First-principles data

Q: What does PET-OMat-S (machine-learned potential) give for K5AgSe3 [No. 189] (remark: without LO-TO splitting)?
A: The top optical phonon is 160 cm-1.

Task: estimate the r2SCAN result for GaAl3Sb2As2 [No. 6] (under uniaxial strain of +1% in the [010] direction) (remark: without LO-TO splitting).
Answer: top optical phonon 353 cm-1